Relaxed structures from a DFT study of the aqueous equilibrium [Sc(NH2OH)(H2O)6]³⁺ ⇌ [Sc(NH2O)(H2O)5]²⁺ + H2O + H⁺; ligand, in any protonation state: hydroxylamine

They can include metastable forms and fragments. Learned potentials proposed many of the starting structures.

A dissolved species (12 H, 1 N, 6 O and 1 Sc atoms, charge +2, singlet), relaxed in B3LYP-D4 in a continuum of water:
20
pbc="F F F"
Sc -0.179 0.067 0.038
N -2.262 0.008 -0.594
O -1.911 0.97 0.378
H -2.628 0.464 -1.436
H -2.963 -0.64 -0.223
O 0.386 1.395 -1.596
O 0.113 -1.592 -1.376
O 0.408 1.52 1.571
O -0.472 -1.494 1.531
O 2.035 -0.353 0.243
H 0.395 2.361 -1.492
H 1.082 1.176 -2.237
H 0.997 -1.864 -1.671
H -0.507 -1.815 -2.088
H 1.302 1.676 1.912
H -0.18 2.181 1.969
H -0.578 -1.296 2.475
H -0.044 -2.363 1.471
H 2.661 0.366 0.059
H 2.343 -0.765 1.066

A dissolved species (14 H, 1 N, 7 O and 1 Sc atoms, charge +2, singlet), relaxed in B3LYP-D4 in a continuum of water:
23
pbc="F F F"
Sc -0.026 -0.009 0.16
N 1.011 -0.954 1.834
O 0.105 0.083 2.147
H 1.955 -0.712 2.15
H 0.716 -1.832 2.273
O 0.967 -1.605 -1.179
O -0.06 2.295 0.158
O 2.057 0.798 -0.185
O -1.262 -1.893 0.278
O -0.817 0.442 -1.89
O -2.22 0.569 0.599
H -0.929 2.708 0.288
H -1.054 1.347 -2.149
H 2.174 1.566 -0.768
H -2.378 1.029 1.439
H 1.455 -1.275 -1.951
H -2.219 -1.735 0.318
H -2.721 1.063 -0.07
H 2.755 0.169 -0.429
H 1.577 -2.212 -0.731
H 0.526 2.722 0.804
H -0.492 0.004 -2.692
H -1.119 -2.568 -0.405

A dissolved species (14 H, 1 N, 7 O and 1 Sc atoms, charge +2, singlet), relaxed in B3LYP-D4 in a continuum of water:
23
pbc="F F F"
Sc 0.11 0.016 -0.004
N -2.021 0.68 -2.02
O -1.529 -0.384 -1.281
H -2.883 1.065 -1.605
H -2.237 0.386 -2.984
O 0.658 -1.806 -1.187
O 0.282 -1.536 1.624
O -1.688 0.544 1.233
O 0.306 1.573 -1.198
O 0.811 1.425 1.662
O 2.397 -0.058 0.006
H -1.281 1.426 -2.032
H 1.276 -2.477 -0.854
H -0.081 -2.282 -1.599
H 0.983 -2.206 1.576
H 0.229 -1.271 2.556
H -1.676 0.621 2.2
H -2.491 0.048 1.007
H 0.844 2.359 -1.035
H 1.773 1.552 1.647
H 0.592 1.214 2.583
H 2.818 -0.151 -0.864
H 2.808 -0.736 0.567

A dissolved species (12 H, 1 N, 6 O and 1 Sc atoms, charge +2, singlet), relaxed in B3LYP-D4 in a continuum of water:
20
pbc="F F F"
Sc -0.517 -0.138 0.516
N -0.004 2.259 -1.323
O -0.816 1.684 -0.365
H 0.386 3.152 -0.983
H 0.786 1.628 -1.561
O -1.482 -1.144 -1.186
O -1.983 -0.167 1.72
O 0.207 -2.116 1.146
O 1.303 -0.232 -0.853
O 0.966 0.729 1.894
H -0.536 2.454 -2.185
H -1.299 -2.08 -1.368
H -1.509 -0.699 -2.05
H -2.559 -0.485 2.424
H -0.376 -2.748 1.596
H 0.847 -2.637 0.635
H 2.195 -0.229 -0.469
H 1.325 -0.874 -1.582
H 1.492 1.495 1.612
H 1.573 0.148 2.381

A dissolved species (12 H, 1 N, 6 O and 1 Sc atoms, charge +2, singlet), relaxed in B3LYP-D4 in a continuum of water:
20
pbc="F F F"
Sc -0.174 0.084 0.024
N -2.256 0.023 -0.61
O -1.906 0.992 0.355
H -2.621 0.471 -1.456
H -2.959 -0.622 -0.234
O 0.396 1.42 -1.601
O 0.12 -1.569 -1.395
O 0.411 1.538 1.563
O -0.467 -1.482 1.511
O 2.04 -0.332 0.223
H 0.412 2.384 -1.487
H 1.1 1.201 -2.233
H 1.003 -1.836 -1.696
H -0.503 -1.788 -2.106
H 1.239 1.507 2.069
H -0.235 2.025 2.099
H -0.567 -1.297 2.458
H -0.055 -2.358 1.436
H 2.668 0.385 0.035
H 2.353 -0.747 1.043

A dissolved species with 12 outer waters (36 H, 1 N, 18 O and 1 Sc atoms, charge +2, singlet), relaxed in B3LYP-D4 in a continuum of water:
56
pbc="F F F"
Sc -0.673 -0.385 -0.488
N -2.833 -0.581 -0.893
O -2.448 0.461 -0.023
H -3.306 -0.202 -1.718
H -3.457 -1.236 -0.412
O -0.502 0.855 -2.27
O -0.548 -2.19 -1.755
O -0.015 1.233 0.869
O -0.713 -1.733 1.169
O 1.576 -0.565 -0.666
H -0.103 1.739 -2.099
H -0.112 0.488 -3.106
H 0.333 -2.382 -2.14
H -1.159 -2.161 -2.537
H 0.874 1.131 1.308
H -0.643 1.506 1.594
H -0.816 -1.378 2.1
H -0.162 -2.55 1.225
H 2.084 0.283 -0.742
H 2.01 -1.049 0.085
O 0.939 -3.89 1.403
H 1.022 -4.473 0.631
H 0.78 -4.481 2.156
O -1.641 1.828 2.906
H -1.453 2.633 3.445
H -2.577 1.885 2.596
O 2.442 1.001 1.982
H 2.578 0.032 1.962
H 2.88 1.321 1.168
O 2.733 -1.793 1.456
H 2.183 -2.606 1.534
H 3.641 -2.102 1.316
O 0.412 -0.41 -4.466
H 0.807 0.032 -5.232
H 1.107 -1.001 -4.089
O -1.94 -1.83 -4.043
H -1.17 -1.338 -4.406
H -2.047 -2.6 -4.621
O 2.982 1.759 -0.707
H 3.706 1.876 -1.339
H 2.285 2.408 -0.955
O 0.608 3.062 -1.114
H 0.285 2.631 -0.289
H 0.321 3.986 -1.077
O -1.074 4.045 4.446
H -0.141 4.054 4.716
H -1.19 4.874 3.955
O -4.096 1.603 1.718
H -4.464 2.408 1.326
H -3.571 1.17 0.99
O -1.06 -0.739 3.606
H -0.249 -0.754 4.137
H -1.255 0.22 3.454
O 1.971 -2.034 -2.929
H 2.087 -1.486 -2.117
H 2.77 -2.574 -3.021

A dissolved species with 12 outer waters (38 H, 1 N, 19 O and 1 Sc atoms, charge +2, singlet), relaxed in B3LYP-D4 in a continuum of water:
59
pbc="F F F"
Sc 0.428 -0.02 -0.04
N 1.524 -0.806 1.726
O 0.5 0.128 2.005
H 2.424 -0.447 2.054
H 1.319 -1.696 2.19
O 1.769 -1.433 -1.148
O 0.056 2.274 0.007
O 2.372 1.022 -0.456
O -0.658 -2.005 0.158
O -0.314 0.21 -2.103
O -1.845 0.299 0.307
H -0.586 2.539 0.715
H -1.18 0.668 -2.221
H 2.641 1.804 0.084
H -2.24 0.564 1.171
H 1.995 -1.368 -2.101
H -1.577 -1.686 0.194
H -2.32 0.793 -0.397
H 3.129 0.419 -0.507
H 1.855 -2.386 -0.9
H 0.864 2.782 0.242
H -0.325 -0.567 -2.714
H -0.627 -2.682 -0.569
O -2.678 1.565 -1.987
H -3.449 1.497 -2.569
H -2.318 2.482 -2.078
O -0.633 -3.267 2.738
H -0.628 -2.928 1.82
H -0.835 -2.47 3.27
O -2.884 0.972 2.754
H -3.823 0.837 2.948
H -2.375 0.349 3.333
O -1.121 -0.706 3.924
H -0.461 -0.361 3.257
H -0.755 -0.491 4.796
O -0.216 -1.949 -3.783
H 0.739 -1.846 -4.008
H -0.7 -1.93 -4.622
O 2.453 -1.406 -3.853
H 2.712 -0.563 -4.258
H 3.145 -2.037 -4.107
O -1.441 3.181 2.096
H -2.078 2.494 2.406
H -1.949 3.999 1.996
O 1.857 -4.077 -0.534
H 1.029 -4.231 -1.041
H 2.542 -4.578 -1.001
O -1.221 3.846 -1.926
H -0.685 3.956 -2.726
H -0.651 3.342 -1.302
O 1.051 2.488 3.249
H 0.2 2.915 3.016
H 0.937 1.582 2.868
O -0.546 -3.817 -1.834
H -1.304 -4.404 -1.975
H -0.482 -3.239 -2.635
O 2.445 3.222 1.056
H 2.865 4.094 1.056
H 2.051 3.075 1.957
